At the transition-state theory on r2SCAN+rVV10 level, bis(ethylcyclopentadienyl)ruthenium adsorbed on a full inhibitor layer of (dimethylamino)trimethylsilane (bound by SiMe3(NMe2) + H* → SiC3H9* + C2H7N; 2.8 per nm²), less one molecule per cell, on a-SiO₂ with an OH site density of 4.1 sites/nm² (1.45 nm² cell, gas at 10 Pa) (remark: not checked against measurements; one patch of a glass that a learned potential made; the slab has a lower form; with estimated vibrations) shows a log₁₀ of the equilibrium fractional surface coverage of the undissociated molecule at 250 °C, reactions excluded of -7.8.